Simulation summary

Ag₂CdGeS₃Se (Cm, monoclinic) by GGA-PBEsol => formation energy -0.32 eV per atom
TiSe3 (Cmcm), -2.4% biaxial strain in the (010) plane by r2SCAN+D3(BJ) => atomic volume 21.0 Å^3/atom
hafnium digermanide (HfGe₂) (I4/mmm, tetragonal) by GGA-PBEsol => formation energy -0.35 eV per atom
TaNb₂S₃Se₃ (P3m1, trigonal) by LDA => density of states within about 0.2 eV of the Fermi energy 0.623 states/eV per atom